Computed values

r2SCAN+rVV10 run on glassy SiO₂, one CO molecule, single-cell bottleneck, ring: 7 Si + 7 O, centre to nearest atom of unperturbed glass: 2.22 Å, shortest contact: O–O 2.55 Å (remark: a learned potential made the glass) finished: hop length = 5.1 Å, maximum displacement of any glass atom between the initial and final states of the hop = 0.1 Å, saddle-point energy of that single hop relative to its higher-energy endpoint (lower-precision settings) = 0.58 eV, barrier height of that single hop above the lower of its two minima, at coarser numerical settings = 0.87 eV
DFT-r2SCAN run on c-silicon, Al–O defect pair (Al_Si–Oᵢ), charge +1, C2v symmetry, local vibrational mode: the highest of 3, shared by the defect's O and Al finished: ω_harm = 661 cm-1, ω_harm (64-site cell, 1 k-point) = 664 cm-1, harmonic frequency ω with the defect oxygen atom labeled as ¹⁸O instead of ¹⁶O = 637 cm-1
DFT-HSE06 run on monoclinic hafnia, N–H defect pair (N_O–Hᵢ), O site, CN = 3 (Hf), d_avg = 2.08 Å, M = 1 μB (q = +3), 0 μB (q = +2), metastable at q = +2 (remark: one charge is never the lowest (negative U); it has rearranged away from the named sites; the pair isn't bound at some charges) finished: configuration-coordinate difference ΔQ between the q = +3 and q = +2 equilibrium geometries = 4.80 amu^½ Å, largest single-atom relaxation between charge states +3 and +2 = 0.45 Å
scalar-relativistic r2SCAN run on isolated system of one neutral chlorine atom and one neutral yttrium atom, lowest-energy electronic solution found, interaction potential in units of the bare nucleus–nucleus Coulomb energy (remark: not checked against measurements) finished: screening function Φ(R = 0.2 Å) = 0.251, screening function Φ(R = 0.25 Å) = 0.192, screening function Φ(R = 0.3 Å) = 0.151, screening function Φ(R = 0.35 Å) = 0.122, screening function Φ(R = 0.4 Å) = 0.101, screening function Φ(R = 0.45 Å) = 0.0810
PBEsol on rescaled r2SCAN geometries run on zirconium nitride (space group Fm3̄m, no. 225), one F atom captured by the Zr monovacancy, fluorine with 3 Zr and 4 N in its coordination shell (remark: not checked against measurements) finished: binding energy of interstitial fluorine to the vacancy excluding ZPE (positive for attraction) = 1.51 eV, F–vacancy binding energy (relative to interstitial F, positive for attraction, with r2SCAN ZPE correction) = 1.53 eV
rev-vdW-DF2 on r2SCAN+rVV10 geometries run on amorphous SiC:H with a hydrogen content of 42 at.% (simulation cell Si40C44H60), reaction Si-Si + H2O → Si-OH + H-Si of one molecule with one Si-Si bond, at one 2.41 Å bond picked as typical, with the attacked Si bonded to 3 C and 1 Si, and the leaving Si to 3 C and 1 Si at angles of 100°, 104° and 118° to the bond (remark: barely checked against measurements; the glass is a bond-switching model; probably about 0.2 eV too low, to judge by coupled cluster on molecules; the highest of 2 saddles) finished: transition state energy ETS (referenced to the free gas and pristine glass) = 2.49 eV, activation barrier ΔE‡ referenced to the molecule's most stable precursor state at the bond = 2.42 eV
DFT-r2SCAN run on amorphous indium gallium oxide with an atomic In:Ga ratio of 1:1, Ga atom (bonded to 4 O; to 5 O without the defect; 2.27 Å from the defect) at an O vacancy holding two H (charge +2; as one H on metal and a hydroxyl; the missing O was bonded to 1 In and 2 Ga; nearest metals In at 2.0 Å, Ga at 2.2 Å, Ga at 2.2 Å, Ga at 3.2 Å and In at 3.3 Å) (remark: not checked against measurements; a learned potential made the glass; the structure isn't a minimum in HSE06; without the cell's charged background, about 0.2 eV higher per unit of positive charge; with the core hole its sign may differ) finished: Ga 1s binding energy shift in the initial-state approximation, relative to the Ga mean in the pristine film = 0.29 eV, Ga 1s binding energy shift without final-state effects, relative to the same atom in the absence of the defect = 0.56 eV
rev-vdW-DF2 run on Al in place of one Co atom 3.8 Å below the Co/Si-terminated CoSi2(110) surface finished: signed vertical distance of Al above the clean slab's top atoms = -3.59 Å, off-site displacement of Al = 0.21 Å, closest aluminum–silicon contact distance = 2.52 Å, Bader charge of the aluminum atom = 1.59 e, largest host-lattice atomic displacement u_max = 0.42 Å
transition-state theory on r2SCAN+rVV10 run on bare Mo(110) surface, reaction Mo(cht)(CO)3 → Mo(cht)(CO)2* + CO* (Mo(cht)(CO)3 = tricarbonyl(cycloheptatriene)molybdenum) at a full inhibitor layer of butanethiol (bound by BuSH → C4H9S* + ½ H2; 5.9 per nm²), 1.54 nm² supercell, gas pressure 10 Pa (remark: not checked against measurements; from a constrained structure, not a true saddle; the inhibitors move aside, over an unknown barrier; the top may be a constrained point on the way into the layer; with estimated vibrations) finished: lg(A/s⁻¹) for the forward reaction of the adsorbed reactant, T = 250 °C = 9.7, log10 of the rate constant from the adsorbed state in s⁻¹ at 250 °C = -46.6
scalar-relativistic r2SCAN run on isolated system of one neutral sodium atom and one neutral yttrium atom, lowest-energy spin-unrestricted solution found finished: number of unpaired electrons (nα − nβ) at r = 0.2 Å = 0.00, number of unpaired electrons (nα − nβ) at r = 0.25 Å = 0.00, number of unpaired electrons (nα − nβ) at r = 0.3 Å = 0.00, number of unpaired electrons (nα − nβ) at r = 0.35 Å = 0.00, number of unpaired electrons (nα − nβ) at r = 0.4 Å = 0.00, number of unpaired electrons (nα − nβ) at r = 0.45 Å = 0.00
ωB97X-D3(BJ) run on gaseous SiCl3(NCO)⁻, doublet, anion of: trichloro(isocyanato)silane finished: max. Hirshfeld spin on any one Cl atom = 0.19, Hirshfeld spin population on the isocyanato ligand = 0.04
B2GP-PLYP-D3(BJ)//ωB97X-D3(BJ) run on gas-phase dissociative ionization e⁻ + AlH2(hmds) → AlH(hmds)⁺ (rearranged) + H + 2 e⁻, hmds: bis(trimethylsilyl)amido (remark: not checked against measurements) finished: thermochemical threshold at 0 K = 9.14 eV
ωB97M-V/C-PCM//B3LYP-D4 run on aqueous reaction of the OH⁻ ion with Ti(OH)₃-NHTi(OH)₃ (a model cluster for the oxidised surface of titanium nitride) that breaks the Ti–N bond, 3 more waters included explicitly, 1 mol dm⁻³ etchant, proceeds by hydrolysis (remark: this method missed its lab check; the metal has fewer neighbors than in many solids, so may react far more easily than its film; the metal may hold too few waters; ωB97M-V's barriers on metals are below measured ones; forms with a further bridge, which can be much lower, were left out) finished: maximum Gibbs energy rise from the reactants or any minimum to a later transition state at 25 °C = 1.1 kJ/mol, per-bond log10 TST rate (rate in s⁻¹) for 1 M etchant at T = 25 °C = 12.6
DFT-PBEsol run on Ge(001)-(2×1):H surface, band of the bend of GeH bonded to two Ge (mixed with the bend of H bonded to two Ge; the lower in wavenumber of 2 such; one mode per cell) at the reacting site after the step H* + H* → H2(g) (with both atoms from the first of two neighbouring top atoms that aren't dimerised (GeH-H and GeH-H); each site atom also has an outer H), cell area 2.6 nm² (remark: not checked against measurements; the product may have lower forms; rough, from few k-points) finished: integrated IR absorption intensity per cell, summed over both in-plane polarisations = 130 km/mol
r2SCAN ΔSCF on HSE06 geometries run on layer of (001)-oriented m-ZrO₂ with an amorphous SiO₂ underlayer, Zr atom (bonded to 5 O at 1.88 to 2.22 Å; 1.3 Å into the monoclinic ZrO2 from the interface) in a stack (remark: atoms' shifts narrowly missed their lab check; one small model of the interface) finished: Zr 3d CLS vs. the average BE in the m-ZrO₂ interior = -0.11 eV
rev-vdW-DF2 run on Sb_Ni defect 4.2 Å beneath the Al/Ni-terminated (110) surface of NiAl (remark: this method missed its lab check on pure metals) finished: energy to replace one nickel atom with antimony, referred to gaseous SbH₃ less 3/2 H₂ and to ferromagnetic solid nickel = 2.67 eV
RPBE//rev-vdW-DF2 run on the reaction SiCl2I* → SiClI* + Cl* on Si-terminated TiSi(210) (axes b < c < a) finished: activation barrier relative to the adsorbed reactant = 0.13 eV
r2SCAN+rVV10 run on porous OSG low-k dielectric (SiCOH) with Si:CH3 = 3:2 (represented by Si₂₇C₁₈O₄₅H₅₄), reaction Si-CH3 + H2 → Si-H + CH4 of one molecule with one Si-CH3 bond, pre-reactive complex, single site picked for low TS energy, d(Si–C) = 1.84 Å, attacked Si coordination 3 O + 1 C, leaving C coordination 3 H + 1 Si, angles to the bond at C = 109°, 111°, 112° (remark: the glass is a bond-switching model) finished: Bader effective charge of the Si being attacked = 3.15 e, leaving C Bader charge = -0.80 e, Bader charge of the molecule-derived attacking H = -0.01 e, net Bader charge on the transferring H = 0.01 e
optB88-vdW//rev-vdW-DF2 run on atomic hydrogen adsorbed as a layer on Al/Sc-terminated Al₃Sc(111), surface cell area 1.16 nm² (remark: not checked against measurements) finished: average formation energy per adsorbed species at 0.9 per square nanometre, relative to H₂ in the gas phase = -0.43 eV, average formation energy per adsorbed species at 3.4 per square nanometre, relative to H₂ in the gas phase = -0.40 eV, average formation energy per adsorbed species at 6.9 per square nanometre, relative to H₂ in the gas phase = -0.34 eV, average formation energy per adsorbed species at 10.3 per square nanometre, relative to H₂ in the gas phase = -0.27 eV, average formation energy per adsorbed species at 13.8 per square nanometre, relative to H₂ in the gas phase = -0.22 eV, average formation energy per adsorbed species at 17.2 per square nanometre, relative to H₂ in the gas phase = -0.12 eV
ωB97M(2)//PBE0-D3(BJ) run on gas-phase reaction CuO → Cu + O (remark: not checked against measurements) finished: molar reaction enthalpy at 298 K = 283.6 kJ/mol
rev-vdW-DF2//r2SCAN+rVV10 run on bare W(110) surface, reaction HfCp2Me2 → Hf(C5H5)2Me* + Me* (HfCp2Me2 = bis(cyclopentadienyl)dimethylhafnium) at a full inhibitor layer of (dimethylamino)trimethylsilane (bound by SiMe3(NMe2) → SiC5H14N* + ½ H2; 2.0 per nm²), 1.48 nm² supercell (remark: not checked against measurements; the inhibitors move aside, over an unknown barrier) finished: transition-state level, with the zero of energy at the separated reactants = 1.39 eV, reaction barrier from the adsorbed state = 1.96 eV, ETS(inhibited) − ETS(uninhibited), each at its best site = 3.27 eV
rev-vdW-DF2 run on the reaction TaF4* → TaF3* + F* on Al-terminated Al3Ta(110) (remark: this method puts whole depositions too far uphill) finished: ΔE of reaction with adsorbates at infinite separation = 0.27 eV
PBEsol ΔSCF on r2SCAN+rVV10 geometries run on bare amorphous InGaZnO₄ substrate, surface In atom (bonded to 3 O, and to C of the adsorbate; 0.6 Å below the adsorbate-free surface's top heavy atom) beside reacted InEt3 (split into C4H10In (on O) and C2H5 (on In)), adsorbed at a surface density of 0.86 × 10¹⁴ per cm² (remark: its lab check passed, but had no case like this; one small patch, and a learned potential made the glass; its calibration, in a metal, may not carry over; other products may be lower) finished: In 3d5/2 core ionization energy (relative to the vacuum level of the surface with no adsorbate, calibrated using one experimental peak) = 450.23 eV
DLPNO-CCSD(T)/CBS//B3LYP-D4 plus ωB97M-V/SMD solvation with no outer waters run on the aqueous equilibrium [B(OH)3] + C2H2O4 ⇌ [B(C2O4)(OH)(H2O)] + H2O, ligand, in any protonation state: oxalate (remark: not checked against measurements, and ωB97M-V/SMD's mean absolute error on binding constants is 8.1 log units) finished: common logarithm of the reaction equilibrium constant at 25 °C = -4.4